compound  method  cell volume per atom [Å3/atom]
Heusler Fe2GeTi  r2SCAN  12